First-principles data

- BaO$_{6}$SbV (P312): hybrid DFT (HSE06) calculated band gap 3.07 eV
- CdMgSTe (R3m), ε$_{biax}$ = +2% in the (0001) plane: DD-r²SCANH calculated band gap 2.17 eV